DFT results

We ran r2SCAN+rVV10 on a surface Co atom (bonded to 9 Co, and to I of the adsorbate; level with the adsorbate-free surface's top heavy atom; one of 6 alike) beside reacted SiH2I2 (split into SiH (on Co), H (on Co) and 2 × I (on Co)) on bare Co(0001) (coverage 1.19 per nm²) (remark: other products may be lower) and found that its d<sub>min</sub>(Co–Co) is 2.40 angstrom, its longest Co-Co bond distance is 2.49 angstrom and its substrate–adsorbate bond distance d(Co–I) is 2.63 angstrom.